Calculations on ZrSnO4 [C2] ((001)-plane biaxial strain: +1%) with DFT (LDA) yield a mean electron mass of 0.74 m_e.

Calculations on trigonal selenium with PBE+D3(BJ) yield a mean electron mass of 0.10 m_e.

Calculations on thorium titanate (ThTi2O6) [C2/c] (uniaxially strained by -0.5% along [010]) with r²SCAN+rVV10 yield a mean electron mass of 2.92 m_e.

Calculations on Zn3SeTe2 [P3m1] with DFT (LDA) yield a mean electron mass of 0.08 m_e.

Calculations on Mg4SnSiO8 [F-43m] with DFT (LDA) yield a mean electron mass of 0.33 m_e.

With DFT-PBEsol, we obtain for RbYCdN2 [P222] a mean electron mass of 0.29 m_e.

Calculations on Sr2TiSnO6 [Fm-3m] with DFT-PBEsol (remark: doubtful) yield a mean electron mass of 3.06 m_e.

With DFT-PBE, we obtain for GaAlN2 [R3m] ((0001)-plane biaxial strain: +2%) a mean electron mass of 0.20 m_e.